Simulation summary

1. MoHCp(CO)3 adsorbed on Mo(110) precovered with 1.7 (Cp) per nm², 1.75 nm² cell: rev-vdW-DF2 (remark: an adsorbed state may be short-lived; it may split as it lands) shortest bond from adsorbate Mo to surface Mo 2.84 Å, shortest bond from adsorbate C to surface Mo 2.05 Å, shortest bond from adsorbate O to surface Mo 2.14 Å, shortest bond from adsorbate H to surface Mo 1.87 Å, longest Mo-C bond length within the adsorbate 2.36 Å, longest C-C bond length within the adsorbate 1.43 Å